Ru substitutional at the Mo site of freestanding single-layer 2H-MoSe₂ by r2SCAN+rVV10 with spin–orbit coupling (remark: such values missed their lab check) -> transition level above valence band (0/-1) 1.47 eV, transition level below conduction band (0/-1) -0.01 eV, transition level relative to the vacuum level (0/-1) -4.01 eV
hexagonal BN, Cr-on-B substitution by r2SCAN+rVV10 with HSE06 band edges (remark: less sure for a partly filled d or f shell; a charge may not be stable; the host's gap may be too narrow; this method missed its lab check) -> transition level above valence band (-1/-2) 5.51 eV, transition level below conduction band (-1/-2) 0.00 eV
2H-MoS₂, Er-on-Mo substitution by G₀W₀@r2SCAN + r2SCAN+rVV10 relaxation energies (remark: the carriers may be the host's own; a doubtful quasiparticle; not converged with the cell's size; not checked against measurements; 4f levels left out) -> transition level above valence band (0/-1) 0.16 eV
cubic SrTiO3 [Pm-3m], interstitial F by DD-RSH-CAM (remark: a lower state may be missing; this method missed its lab check) -> transition level above valence band (+1/-1) 2.77 eV, transition level below conduction band (+1/-1) 1.50 eV
zinc-blende ZnSe [F-43m, #216], Ge-on-Se substitution by HSE06 (remark: the host's gap may be too narrow) -> transition level above valence band (0/-1) 1.43 eV, transition level below conduction band (0/-1) 0.99 eV, transition level above valence band (-1/-2) 2.03 eV, transition level below conduction band (-1/-2) 0.39 eV
C-type Y₂O₃, Sr-on-Y substitution, 8a site, CN = 6 (O), d_avg = 2.28 Å by HSE06 (remark: a lower state may be missing; the carriers may be the host's own; a charge may not be stable; the host's gap may be too narrow; not checked against measurements) -> transition level above valence band (+1/0) 0.21 eV, transition level below conduction band (+1/0) 5.44 eV
wurtzite AlN [P63mc], Ti on Al's site by HSE06 (remark: less sure for a partly filled d or f shell; the host's gap may be too narrow; this method missed its lab check) -> transition level above valence band (+1/0) 3.55 eV, transition level below conduction band (+1/0) 2.05 eV, transition level above valence band (0/-1) 4.91 eV, transition level below conduction band (0/-1) 0.68 eV
Al₇BN₈ [Cm, #8], Mg-on-B substitution, atomically ordered alloy by DD-RSH-CAM (remark: this method missed its lab check) -> transition level above valence band (0/-1) 0.96 eV, transition level below conduction band (0/-1) 4.95 eV